Calculated properties

| crystal | space group | case | theory | remark | result |
|---|---|---|---|---|---|
| H migration toward the Ni/Si-terminated (111) face of NiSi from just beneath it | - | axes b < a < c, 1.3 H atoms/nm², from its most stable site up to 2.15 Å deep to that on the surface | rev-vdW-DF2 | not checked against measurements; a lower route may have been missed | E_a (overall, without ZPE) 0.01 eV; ZPE-corrected barrier minus uncorrected barrier -0.03 eV; kinetic prefactor (300 °C) 9.7e+12 s⁻¹ |
| amorphous hydrogenated silicon carbonitride (a-SiCN:H) containing 21 at.% hydrogen (Si46N32C26H28 model) | - | reaction Si-C + NH3 → Si-NH2 + H-C of one molecule with one Si-C bond, one bond chosen for product stability, 1.91 Å long, coordination 2 N + 2 C at the attacked Si and 1 H + 3 Si at the leaving C, angles to the bond at that C 84°, 114°, 122° | r2SCAN on r2SCAN+rVV10 geometries | not checked against measurements; the glass is a bond-switching model; this glass's gap and easiest reactions may be those of defects | energy of the pre-reaction complex relative to the gas-phase molecule and the bare glass 0.82 eV |
| rhombohedral InGaZnO4 (R3m) with Hf substituting for 11.1% of the In (1.4×10²¹ dopants per cm³) | - | crystal with separate Ga and Zn layers, neutral dopants in a periodic supercell, undoped r2SCAN lattice parameters, C_s site symmetry, without SOC | TASK on r2SCAN geometries | not checked against measurements; another form is close in energy, and other methods may prefer it | electron Fermi energy referenced to the conduction band edge 1.210 eV |
| C2H6 adsorbed on Mo(321) | - | - | rev-vdW-DF2 | - | adsorption-induced change in zero-point energy 0 eV; total net Bader charge summed over the adsorbate atoms -0.05 e; work function shift on adsorption at 1 adsorbate per 1.11 nm² -0.48 eV; highest harmonic vibrational frequency of the adsorbate 3023 cm⁻¹ |
| Si(100) 2×1 with both atoms of every dimer bearing one H | - | etch step (*O)(*Si)(*SiH)SiF + HF(g) → (*O)(*Si)SiF2 + *SiH2 (HF breaking the Si-Si dimer bond; O inserted in one of its back bonds), A = 1.18 nm² per surface cell | RPBE//r2SCAN+rVV10 | not checked against measurements | energy of adsorption before the reaction step (negative if bound) -0.06 eV; reaction energy ΔE_r from the isolated reactants to the product -1.31 eV |
| perovskite CaTiO3 with 1 Ga for Ti and 1 Nb for Ti in 8 formula units | - | lowest arrangement found, stress-free, space group P1 | r2SCAN+rVV10 | not checked against measurements | average Ca bond length 2.461 Å; shortest Ca–X bond (X = any bonded atom) 2.298 Å; Ca effective coordination number 7.6; maximum displacement d_max of Ca from its ideal site 0.30 Å; average Ti bond length 1.954 Å; shortest Ti–X bond (X = any bonded atom) 1.889 Å |
| Ni(EtCp)2 adsorbed on Al/Ni-terminated NiAl(110) precovered with 12.2 Al per nm² | - | lateral cell area: 1.64 nm² | rev-vdW-DF2 | - | shortest interfacial C–Al bond, adsorbate C to surface Al 2.05 Å; longest intra-adsorbate C-C bond length 1.55 Å; max. Ni-C bond length (adsorbate) 2.16 Å |
| glassy SiO2 | - | one Xe atom, transition-state structure in the ring of 9 Si and 9 O forming one cell's limiting constriction, whose centre lies 2.59 Å from the nearest atom of the undistorted network, shortest contact 2.93 Å from guest Xe to host O | r2SCAN+rVV10 | a learned potential made the glass | highest harmonic frequency of the guest (host atoms fixed) 130 cm⁻¹; guest harm. vib. freq. (2nd highest, glass fixed) 60 cm⁻¹ |
| amorphous mixed oxide of indium, gallium and zinc in the atomic proportions 2:1:1 | - | Ga atom (neighbours O at 1.84, 1.88, 1.93 and 1.95 Å; nearest metal In at 2.97 Å; 1.8 Å from the defect) at an O vacancy (charge +1; the missing O was bonded to 1 In, 2 Ga and 1 Zn; nearest metals Ga at 1.8 Å, Ga at 1.9 Å, In at 2.2 Å, Zn at 2.2 Å and In at 3.7 Å) | HSE06 on r2SCAN geometries | not checked against measurements; a learned potential made the glass; this method's Ga and In couplings were 30 to 70% too small in two measured radicals; the isotropic part lacks core polarization; this form is never the stable one in HSE06 | isotropic component of the ⁶⁹Ga hyperfine coupling tensor 323 MHz; smallest-magnitude ⁶⁹Ga A-tensor principal value 301 MHz; ⁶⁹Ga HFC tensor principal value of intermediate magnitude 304 MHz; largest-magnitude principal value of the ⁶⁹Ga hyperfine tensor 366 MHz |
| elementary step MoO(NH)(OH)Cl2* → Mo(NH)(OH)Cl2* + O* on β-Mo2N(001) (Mo/N termination) | - | - | optB88-vdW//rev-vdW-DF2 | this method puts whole depositions too far uphill; the program warned about an electronic state | Δ_rE for separately adsorbed species -0.17 eV |
| 4H-SiC | P63mc | Ba on Si's site, 4H polytype, quasi-cubic (k) Si site, charge -2, no free-carrier scattering, 1e20 defects/cm³, averaged over directions | r2SCAN + T-matrix and Boltzmann transport | this method missed its lab check on dopants that give free carriers; the defect's scattering is probably a little low | relative reduction in κ_ph (300 K) 71 %; Δ(1/κ) at room temperature 5.7 m K/kW |
| amorphous Al2O3 with 7.2 F atoms/nm² | - | Si atom (bonded to 3 H and N; one of 3 alike) of intact adsorbed trisilylamine, adsorbed at a surface density of 0.90 × 10¹⁴ per cm² | r2SCAN ΔSCF on r2SCAN+rVV10 geometries | its lab check passed, but had no case like this; one small patch, and a learned potential made the glass; the surface is metastable, as it has a lower form | silicon 2p3/2 ionisation energy referred to the adsorbate-free surface's vacuum level after calibration against a single measured line 107.91 eV |